Computed values

unsupported 6-cation-layer HfO2 (-111) slab cleaved from the monoclinic P21/c phase, with 2 H2O taken up on each face, doped with 1 Al for Hf and 1 interstitial H per 44 Å² cell, dopants in the second cation layer; LDA on r2SCAN+rVV10 geometries (remark: not checked against measurements); solution energy (taking up corundum and H2O and giving off monoclinic HfO2) 0.748 eV per Al
free-standing ZrO2 slab (parent phase: polar orthorhombic Pca21, orientation: (001), cation layers: 6), polar axis c, 1×2 cell, 2 OH⁻ on the positive face and 2 H⁺ on the negative face, co-doped with 1 Al for Zr and 1 F for O per 53 Å² cell, dopants in the outermost cation layer at the positive face; one-shot HSE06 on r2SCAN+rVV10 orbitals and geometries (remark: not checked against measurements); solution energy (taking up corundum and HF and giving off monoclinic ZrO2 and H2O) -1.081 eV per Al